DFT results

We ran r2SCAN+rVV10 on amorphous Si86Ca14 oxynitride with 59% N (remark: a learned potential made the glass) and found that its gravimetric density is 2.813 g/cc, its elastic modulus (E) is 152 GPa, its average cation coordination is 4.28, its bond length (mean) is 1.856 Å and its per-atom formation energy is -1.85 eV per atom.

We ran r2SCAN+rVV10 on amorphous 45MgO·31HfO<sub>2</sub>·24ZrO<sub>2</sub> (remark: a learned potential made the glass) and found that its gravimetric density is 6.093 g/cc, its elastic modulus (E) is 139 GPa, its average cation coordination is 5.69, its bond length (mean) is 2.078 Å and its per-atom formation energy is -3.41 eV per atom.

When amorphous 81SiO<sub>2</sub>·9.5Li<sub>2</sub>O·9.5P<sub>2</sub>O<sub>5</sub> is calculated with r2SCAN+rVV10 (remark: a learned potential made the glass), the gravimetric density is 2.218 g/cc, the elastic modulus (E) is 54.1 GPa, the average cation coordination is 3.92, the bond length (mean) is 1.652 Å and the per-atom formation energy is -2.81 eV per atom.

We ran r2SCAN+rVV10 on amorphous 30.7In<sub>2</sub>O<sub>3</sub>·39.2ZnO·30.1ZrO<sub>2</sub> (remark: a learned potential made the glass) and found that its gravimetric density is 6.138 g/cc, its elastic modulus (E) is 103 GPa, its average cation coordination is 5.32, its bond length (mean) is 2.107 Å and its per-atom formation energy is -2.22 eV per atom.

When a-(HfO<sub>2</sub>)<sub>0.875</sub>(SiO<sub>2</sub>)<sub>0.083</sub>(Ta<sub>2</sub>O<sub>5</sub>)<sub>0.042</sub> is calculated with r2SCAN+rVV10 (remark: a learned potential made the glass), the gravimetric density is 8.894 g/cc, the elastic modulus (E) is 143 GPa, the average cation coordination is 6.21, the bond length (mean) is 2.075 Å and the per-atom formation energy is -3.60 eV per atom.

We ran r2SCAN+rVV10 on amorphous Si61Y39 oxynitride with 27% N (remark: a learned potential made the glass) and found that its gravimetric density is 3.769 g/cc, its elastic modulus (E) is 111 GPa, its average cation coordination is 4.97, its bond length (mean) is 2.012 Å and its per-atom formation energy is -2.78 eV per atom.

When a-Si<sub>0.8</sub>B<sub>0.2</sub>O<sub>1.244</sub>N<sub>0.437</sub> is calculated with r2SCAN+rVV10 (remark: a learned potential made the glass), the gravimetric density is 2.308 g/cc, the elastic modulus (E) is 88.3 GPa, the average cation coordination is 3.77, the bond length (mean) is 1.620 Å and the per-atom formation energy is -2.32 eV per atom.

When a-Ge<sub>32</sub>Si<sub>10</sub>P<sub>14</sub>Te<sub>44</sub> is calculated with r2SCAN+rVV10 (remark: a learned potential made the glass), the gravimetric density is 4.922 g/cc, the elastic modulus (E) is 29.7 GPa, the mean number of nearest neighbours is 2.99, the bond length (mean) is 2.595 Å and the per-atom formation energy is 0.0466 eV per atom.

We ran r2SCAN+rVV10 on amorphous 48.1In<sub>2</sub>O<sub>3</sub>·37ZnO·14.8HfO<sub>2</sub> (remark: a learned potential made the glass) and found that its gravimetric density is 6.913 g/cc, its elastic modulus (E) is 105 GPa, its average cation coordination is 5.33, its bond length (mean) is 2.121 Å and its per-atom formation energy is -1.96 eV per atom.

We ran a learned potential on amorphous As24Sb15Ge11.5Te37.1Se12.4 and found that its specific mass is 5.250 g/cc, its number density is 31.07 atoms/nm³ and its mean number of nearest neighbours per atom is 2.785.

When a-(In<sub>2</sub>O<sub>3</sub>)<sub>0.35</sub>(SnO<sub>2</sub>)<sub>0.601</sub>(Ga<sub>2</sub>O<sub>3</sub>)<sub>0.049</sub> is calculated with r2SCAN+rVV10 (remark: a learned potential made the glass), the gravimetric density is 6.694 g/cc, the elastic modulus (E) is 123 GPa, the average cation coordination is 5.75, the bond length (mean) is 2.108 Å and the per-atom formation energy is -1.80 eV per atom.

We ran r2SCAN+rVV10 on amorphous Hf55Al45 oxynitride with 28% N (remark: a learned potential made the glass) and found that its gravimetric density is 7.485 g/cc, its elastic modulus (E) is 169 GPa, its average cation coordination is 5.36, its bond length (mean) is 2.020 Å and its per-atom formation energy is -2.92 eV per atom.

When amorphous 80.2SiO<sub>2</sub>·15.6P<sub>2</sub>O<sub>5</sub>·4.2La<sub>2</sub>O<sub>3</sub> is calculated with r2SCAN+rVV10 (remark: a learned potential made the glass), the gravimetric density is 2.610 g/cc, the elastic modulus (E) is 61.0 GPa, the average cation coordination is 4.24, the bond length (mean) is 1.700 Å and the per-atom formation energy is -2.83 eV per atom.

We ran r2SCAN+rVV10 on a-Ga<sub>27</sub>As<sub>40</sub>Se<sub>33</sub> (remark: a learned potential made the glass) and found that its gravimetric density is 4.849 g/cc, its elastic modulus (E) is 37.2 GPa, its mean number of nearest neighbours is 3.21, its bond length (mean) is 2.469 Å and its per-atom formation energy is -0.277 eV per atom.

When a-Ga<sub>8</sub>Ge<sub>30</sub>Se<sub>44</sub>S<sub>18</sub> is calculated with a learned potential, the specific mass is 4.043 g/cc, the number density is 35.86 atoms/nm³ and the mean number of nearest neighbours per atom is 2.818.

We ran r2SCAN+rVV10 on a-Ge<sub>50</sub>As<sub>17</sub>Te<sub>9</sub>Se<sub>24</sub> (remark: a learned potential made the glass) and found that its gravimetric density is 4.984 g/cc, its elastic modulus (E) is 37.1 GPa, its mean number of nearest neighbours is 3.17, its bond length (mean) is 2.510 Å and its per-atom formation energy is 0.00383 eV per atom.